{"formula": "V₂SrBa₂O₈", "sg": "R3̄m, no. 166", "xc": "r2SCAN", "volume per atom [Å^3/atom]": 15.2}
{"formula": "ordered Mg₀.₅Cd₀.₅S", "sg": "F4̄3m, no. 216", "xc": "r2SCAN", "volume per atom [Å^3/atom]": 24.0}
{"formula": "TmTi3Bi4", "sg": "Fmmm", "xc": "r2SCAN", "volume per atom [Å^3/atom]": 23.3}
{"formula": "La2Ni6Be11", "sg": "R-3m", "xc": "r2SCAN", "volume per atom [Å^3/atom]": 11.2}